Simulation summary

Crystal & Symmetry & Method & Magnetization M [μ_B/atom] \\
\hline
tetragonal IrNi₈ & I4/mmm & r2SCAN meta-GGA & 0.80 \\
CrPd12Ag3 & P4/mmm & r2SCAN meta-GGA & 0.00 \\